DFT results

According to HSE06 ΔSCF on r2SCAN+rVV10 geometries, an F atom (in F5Mo; bonded to Mo; accepting 2 H bonds from O) of reacted MoF6 (split into F5MoO (with O from the slab, with no bond to the surface) and F (on Al)) on a-Al2O3 functionalized with OH at 7.2 groups/nm² (areal coverage of 0.90 per square nanometer) (remark: not checked against measurements; one small patch, and a learned potential made the glass; the surface is metastable, as it has a lower form; includes a rearrangement of the slab; other products may be lower) has a core-level F 1s binding-energy shift (relative to F bonded to Mo in gaseous MoF6) of -3.52 eV.
At the HSE06 on r2SCAN geometries level, an O atom (bonded to 2 Ga and 2 Zn; 2.64 Å from the defect) at interstitial H (charge -1; as H on metal; nearest metals Zn at 1.6 Å, Ga at 1.9 Å, Zn at 2.3 Å, Ga at 2.8 Å and Ga at 3.0 Å) in amorphous multicomponent oxide with In, Ga and Zn cations in a mole ratio of 2:3:1 (remark: such values missed their lab check; a learned potential made the glass; usually not the lowest form at this charge; the sign means little, as η is near 1) shows a quadrupole coupling C_Q of ¹⁷O of -1.52 MHz.
According to optB88-vdW//rev-vdW-DF2, the reaction BH2N(C(CH3)(NCH(CH3)2))(CH(CH3)2)* → BHN(C(CH3)(NCH(CH3)2))(CH(CH3)2)* + H* on Co(0001) (remark: the same calculation in rev-vdW-DF2 missed its lab check) has an activation barrier from the adsorbed reactant of 0.50 eV and an energy of the transition state relative to the gas-phase reactant of -1.78 eV.
At the DFT-HSE06 level, interstitial Mn in silicon-I (charge q = +1, electron spin 2, symmetry ≈ C_3v) shows a net spin on all the Mn atoms of 3.76 electrons and a net spin on all the Si atoms of 0.24 electrons.
According to DFT-r2SCAN, an O atom (bonded to 1 In, 1 Ga and 1 Zn; 2.50 Å from the defect) at interstitial H (charge +1; as a hydroxyl; nearest metals Zn at 2.4 Å, In at 2.5 Å, Zn at 2.8 Å, Zn at 2.9 Å and Ga at 3.2 Å) in InGaZnO4 in a low-density amorphous state at 4.75 g/cm³ (remark: such values missed their lab check; a learned potential made the glass; includes a lasting rearrangement of the glass) has a quadrupole coupling C_Q of ¹⁷O of 4.58 MHz and a field-gradient asymmetry η of 0.57.
At the DFT-HSE06 level, interstitial C in monoclinic ZrO2 (space group P21/c) (charge -1, spin 1/2, about C1 symmetry, nucleus: Zr with 7 O at 2.05 to 2.34 Å and 1 C at 2.47 Å, 2.47 Å from the atom with the most spin) (remark: this charge is never the stable one) shows a net f spin on the atom (in its PAW sphere) of 0.002 electrons.
According to r2SCAN+rVV10, a wurtzite-phase Al0.75Sc0.25N (0001) layer between two grounded B-terminated TiB2 (0001) contacts (single-domain ordered alloy film of 8 cation planes, less abundant cation in zigzag chains, atomically sharp contacts to AlB2-type TiB2 strained to the film) (remark: not checked against measurements; the electrode is strained by up to 6.8%) has an out-of-plane zero-field polarization of the structure in the film's middle (counted from the layered hexagonal structure) of 122.6 μC/cm², an electric displacement field in the film's middle of 126.1 μC/cm² and an out-of-plane strain in the film's middle (relative to the bulk at the same in-plane lattice) of 0.6 %.
At the HSE06 on r2SCAN geometries level, a Ga atom (bonded to 4 O; 2.70 Å from the defect) at an O vacancy (charge +2; the missing O was bonded to 2 Ga and 1 Zn; nearest metals Zn at 2.7 Å, Ga at 2.7 Å, Ga at 3.1 Å, Zn at 3.7 Å and Ga at 3.8 Å) in amorphous GaZnO_x (Ga/Zn = 1/1) (remark: such values missed their lab check; a learned potential made the glass; the sign means little, as η is near 1) shows a quadrupole coupling C_Q of ⁷¹Ga of 22.2 MHz.
According to r2SCAN + spin-orbit coupling, lanthanum rhodium germanide (LaRhGe3) (space group #107) (structure optimized with r2SCAN) has a product ρλ of resistivity and mean free path (constant mean free path, along a) of 21.0 ×10⁻¹⁶ Ω m², a product ρλ of resistivity and mean free path (constant mean free path, along c) of 17.7 ×10⁻¹⁶ Ω m² and a product ρλ of resistivity and mean free path (constant mean free path, from the conductivity's mean over directions) of 19.8 ×10⁻¹⁶ Ω m².
At the B2GP-PLYP-D3(BJ)//ωB97X-D3(BJ) level, gaseous Hf(OtBu)4 (name: tetrakis(tert-butoxo)hafnium) (remark: not checked against measurements; the ion is at best metastable) shows an adiabatic electron affinity of -0.70 eV and an anion vertical detachment energy of 1.45 eV.
According to DFT-r2SCAN, AlN (wurtzite), Sr content 12.5% and Sn content 12.5% of cation sites (zero stress, single Al36Sr6Sn6N48 SQS, monodomain state) (remark: not checked against measurements) has a piezoelectric constant e33 of 1.06 C/m², a piezoelectric constant e31 of -0.49 C/m², a piezoelectric constant e15 of -0.35 C/m² and a piezoelectric constant e31,f of a clamped film of -0.85 C/m².
According to PBE0-D3(BJ)/SMD//B3LYP-D4, the aqueous cleavage of the Si-Si bond of SiF-Si across the dimer of a nine-atom cage cut from Si(100) and capped with H (a cluster model of silicon) by HF (associative pathway, 3 additional explicit waters, etchant concentration 1 mol/L) (remark: this method missed its lab check) has a Gibbs energy barrier at 25 °C (largest rise from the reactants or any minimum reached first) of 74.3 kJ/mol and a log10 of the Eyring rate per bond in s⁻¹ (25 °C, 1 mol/L of etchant) of -0.2.
According to DD-PBE0 on HSE06 geometries, vanadium substituting for Si in α-quartz silica (charge -1, spin 1, about C2 symmetry, nucleus: V with 4 O at 1.86 Å, part of the defect and with the most spin) (remark: not checked against measurements) has a quadrupole coupling eQVzz/h of ⁵¹V of -0.47 MHz.
At the RPBE on r2SCAN geometries level, Sc on Ir's site at the coherent twin boundary on (111) in Ir (space group Fm-3m) (remark: not checked against measurements; the reference site may not be converged) shows a segregation energy (on the site nearest the fault plane, negative if bound) of -0.117 eV and a segregation energy (on the lowest site near the fault, negative if bound) of -0.149 eV.
At the ωB97M-V//ωB97X-D3(BJ) level, gaseous SiEt(NMe2)3 (name: tris(dimethylamino)(ethyl)silane) (remark: not checked against measurements) shows a vertical ionization energy of 7.64 eV and an adiabatic ionization energy of 7.24 eV.
According to ωB97M-V/SMD//B3LYP-D4, the second intermediate in the aqueous cleavage of the B-N bond of B(NH2)(OH)-NHB(NH2)2 (a cluster model of boron nitride) by F⁻ (3 further explicit waters, etchant at 1 mol/L, associative path; at this point: adduct) has a B-N Wiberg bond order (bond to the leaving group) of 0.60, an intrinsic atomic orbital charge on the central B of 0.88 e, an intrinsic atomic orbital charge on the leaving N of -0.75 e and a B-F Wiberg bond order (new bond) of 0.68.
According to LAK on r2SCAN geometries, Si3Ge (space group P-4m2) in which Sn replaces 2.08% of the Ge atoms (2.5×10²⁰ cm⁻³) (ordered alloy supercell, periodic charge-neutral doping, pristine r2SCAN lattice constants, SOC not included) (remark: not checked against measurements) has a shift of the valence band edge on doping (aligned at the host's cores) of 0.012 eV, a spectral weight kept by the valence band edge of 99 %, a share of the valence band edge on Sn of 1.6 %, a shift of the conduction band edge on doping (aligned at the host's cores) of -0.001 eV, a spectral weight kept by the conduction band edge of 100 % and a share of the conduction band edge on Sn of 1.0 %.
According to r2SCAN+rVV10//rev-vdW-DF2, cyclo[CH(SiH3)CHCHCHCH] adsorbed on Ni-terminated δ-Ni2Si(100) (axes b < a < c) (remark: the same calculation in rev-vdW-DF2 missed its lab check) has an adsorption energy (negative if bound) of -3.48 eV and a formation energy (against SiH4(g), CH4(g) and H2(g)) of 3.28 eV.
At the optB88-vdW//rev-vdW-DF2 level, the process Ti(NH3)I(a) → Ti(NH2)(HI)(a) at the N/Ti-terminated TiN(100) surface (remark: this method puts whole depositions too far uphill) shows a reaction energy (each species adsorbed separately) of 1.25 eV.
According to r2SCAN-D4//ωB97X-D3(BJ), the gas-phase dissociative ionization e⁻ + GaMe3(NH3) → GaMe3 + NH3⁺ + 2 e⁻ (remark: not checked against measurements) has a thermochemical threshold energy at 0 K of 10.63 eV.
At the optB86b-vdW on r2SCAN geometries level, W substituting for Ti in titanium aluminum nitride (TiAlN2) (space group #141) (atomically ordered alloy) (remark: not checked against measurements) shows a solution energy (against bulk W and bulk Ti) of 3.22 eV.
At the r2SCAN+rVV10 level, the band of the scissor of NH2 bonded to Hf and Si (the lower in wavenumber of 2 such; 2 modes per cell) at the reacting site after the step N-H* + Hf(OMe)4 → N-Hf(OMe)3* + MeOH on NH2/NH-terminated β-Si3N4(0001) (6.0 NH2 nm⁻², 6.0 NH nm⁻²) (supercell cross-section 1.5 nm²) (remark: such values missed their lab check in r2SCAN+rVV10; the product may have lower forms) shows a harmonic wavenumber (intensity-weighted mean) of 1550 cm-1 and a harmonic wavenumber with D in place of H of 1157 cm-1.
At the optB88-vdW//r2SCAN+rVV10 level, the reaction GeH4 → GeH3* + H* on clean p(2×2)-reconstructed Ge(100) surface with asymmetric dimers (simulation cell cross-section 1.28 nm²) (remark: r2SCAN+rVV10 missed its lab check on barriers; a lower path may exist) shows an activation barrier (from the adsorbed state) of 0.61 eV and a transition-state energy (relative to the separated reactants) of 0.26 eV.
According to rev-vdW-DF2, PH* dissociation to H* and P* on the Si-terminated (112) surface of tetragonal MoSi2 (remark: the surface itself rearranges; the barrier may be too low, as DFT didn't follow the whole path) has a P-H distance in the transition state (breaking bond) of 1.91 Å, a magnitude of the transition state's imaginary frequency (rigid slab) of 513 cm-1, a net Bader charge on the adsorbate in the transition state of -1.19 e and a zero-point correction to the forward barrier of -0.09 eV.
According to ωB97M-V//ωB97X-D3(BJ), the gas-phase dissociation IrCp(N2)⁻ → Ir(N2)⁻ + Cp (remark: not checked against measurements; far from the other functionals; a ground state's spin is unsure) has a dissociation energy at 0 K of 3.84 eV.
At the r2SCAN+rVV10 level, wurtzite-structure AlN with 16.7% of its cation sites occupied by La ((0001) layer biaxially strained by -2%, one Al40La8N48 quasirandom cell, no configurational averaging) shows a mean Born effective charge of Al (perpendicular to c) of 2.60 e, a mean Born effective charge of Al (along c) of 2.72 e, a mean Born effective charge of La (perpendicular to c) of 3.84 e, a mean Born effective charge of La (along c) of 4.03 e, a mean Born effective charge of N (perpendicular to c) of -2.80 e and a mean Born effective charge of N (along c) of -2.94 e.
At the r2SCAN ΔSCF on HSE06 geometries level, an added F atom (bonded to 1 Si at 1.60 Å; 4.1 Å into the amorphous Si4O5N2 from the interface) at a Si dangling bond (backed by two N and one O) with added F (charge 0; 4.1 Å into the amorphous Si4O5N2 from the interface) in a stack of Si4O5N2 on Si(001) (remark: atoms' shifts narrowly missed their lab check; one small model of the interface) shows a core-level F 1s binding energy (from the valence band maximum of Si, calibrated to one measured line) of 686.25 eV.
At the transition-state theory with Eckart tunneling on ωB97M-V//ωB97X-D3(BJ) level, the gas-phase reaction HfCpCl3 + B(OH)(OSiH3)2 → Hf(OB(OSiH3)2)Cl3 + CpH (second reactant: a molecular model of boron's hydroxyl; surface modeled: silica) (remark: not checked against measurements; another of the model's groups binds in the highest saddle, which may lie too low; part of the path wasn't followed, so the barrier may be higher) shows a log10 of the reaction probability per collision (100 °C, high-pressure limit) of -17.3, a log10 of the reaction probability per collision (200 °C, high-pressure limit) of -15.3, a log10 of the reaction probability per collision (300 °C, high-pressure limit) of -13.9 and a log10 of the reaction probability per collision (400 °C, high-pressure limit) of -12.9.
At the DFT-r2SCAN level, W substituting for Ta in B-tantala shows a Bader charge of the W atom (defect charge +1) of 3.17 e, a Bader charge of the W atom (defect charge 0) of 2.90 e, a Bader charge of the W atom (defect charge -1) of 2.67 e, a Bader charge of the W atom (defect charge -2) of 2.41 e and a Bader charge of the W atom (defect charge -3) of 2.26 e.
At the RPBE level, the coincidence interface of Ir(111) with TiN(001) (lattices matched 16:11 by surface cells, in-plane rotation 4.3°, TiN lattice strained to fit by 3.6% and 0.3%) (remark: not checked against measurements; an idealized interface; the partner is strained, as a thick film wouldn't be; a lower structure may exist) shows a work of cleaving inside the Ir, leaving its interfacial layer attached of 3.29 J/m².
At the optB86b-vdW level, AbA BcB-stacked Janus bilayer MoSSe (S-Mo-Se/Se-Mo-S) (anion positions in capital letters, lowest atomic plane first) (remark: not checked against measurements; sensitive to the choice of valence shells) shows an interlayer spacing between the facing atomic planes of 3.226 Å.
According to DFT-HSE06, free-standing GaS monolayer with In at the Ga site (remark: such sites, shapes and spins missed their lab check) has a net spin moment (charge 0) of 0.0 μB, a distance from the In atom to its nearest neighbour, S (charge 0) of 2.50 Å, a Bader charge of the In atom (charge 0) of 0.91 e, a net spin moment (charge -1) of 1 μB, a distance from the In atom to its nearest neighbour, S (charge -1) of 2.53 Å and a Bader charge of the In atom (charge -1) of 0.79 e.